bare Si0.5Ge0.5(100), with buckled dimers (p(2×2)), one impact of a neutral 50 eV Ar atom, incident along the normal, on a line that passes 0.68 Å from Ge 4.4 Å below the top and 1.25 Å from Si 5.8 Å below the top, slab at 0 K, at the moment of the greatest force on the projectile / PBEsol on r2SCAN geometries (remark: not checked against measurements; one trajectory, not a mean) / P.E. w.r.t. the resting slab and a non-interacting projectile: 31.08 eV
fluorinated m-HfO2(-111) (18.3 F/nm²), one impact of a neutral 50 eV Kr atom, at the instant of maximum force on the projectile, normal incidence onto a 0 K slab, aimed 0.1 Å from the highest Hf, flight line 0.54 Å from F (1.8 Å above the top) and 0.10 Å from Hf (at the top) / r2SCAN (remark: not checked against measurements; one trajectory, not a mean) / P.E. w.r.t. the resting slab and a non-interacting projectile: 19.23 eV
clean amorphous InGaZnO4 surface, one impact of a neutral 15 eV Ar atom, 0 K slab, normal-incidence trajectory whose line lies 0.86 Å from O 2.0 Å under the top and 1.02 Å from Zn 2.0 Å under the top, taken at the projectile's force maximum / PBEsol on r2SCAN geometries (remark: not checked against measurements; one trajectory, not a mean; a learned potential made the glass) / P.E. w.r.t. the resting slab and a non-interacting projectile: 8.70 eV
Si(100)-(2×1):Cl with one Cl per dimer Si atom, one impact of a neutral 25 eV F atom, at the instant of maximum force on the projectile, normal incidence onto a 0 K slab, aimed 0.1 Å from the highest Si, flight line 0.75 Å from Cl (1.9 Å above the top) and 0.10 Å from Si (at the top) / r2SCAN+rVV10 on r2SCAN geometries (remark: not checked against measurements; one trajectory, not a mean) / P.E. w.r.t. the resting slab and a non-interacting projectile: 9.41 eV
bare MgO(100) surface, one impact of a neutral 25 eV Ar atom, incident along the normal, on a line that passes 0.62 Å from O at the top and 1.48 Å from Mg at the top, slab at 0 K, at the moment of the greatest force on the projectile / r2SCAN (remark: not checked against measurements; one trajectory, not a mean) / P.E. w.r.t. the resting slab and a non-interacting projectile: 9.47 eV
NH2- and NH-terminated a-Si3N4 (rearranged structure), one impact of a neutral 25 eV He atom, incident along the normal, aimed at a point 0.1 Å from the highest Si atom, on a line that passes 0.60 Å from H 0.7 Å above the top and 0.66 Å from N at the top, slab at 0 K, at the moment of the greatest force on the projectile / PBEsol on r2SCAN geometries (remark: not checked against measurements; one trajectory, not a mean; a learned potential made the glass) / P.E. w.r.t. the resting slab and a non-interacting projectile: 10.20 eV
rearranged form of amorphous Al2O3 with F, one impact of a neutral 25 eV H atom, incident along the normal, on a line that passes 1.32 Å from F 0.7 Å above the top and 1.45 Å from Al 0.5 Å below the top, slab at 0 K, at the moment of the greatest force on the projectile / r2SCAN+rVV10 on r2SCAN geometries (remark: not checked against measurements; one trajectory, not a mean; a learned potential made the glass) / P.E. w.r.t. the resting slab and a non-interacting projectile: 12.59 eV
single-layer WSe2 nanosheet, one impact of a neutral 25 eV Kr atom, normal incidence, impact line 0.51 Å from a top Se atom and 1.48 Å from a W atom 1.7 Å below the top, slab at 0 K, at peak force on the projectile / r2SCAN+rVV10 on r2SCAN geometries (remark: not checked against measurements; one trajectory, not a mean) / P.E. w.r.t. the resting slab and a non-interacting projectile: 12.63 eV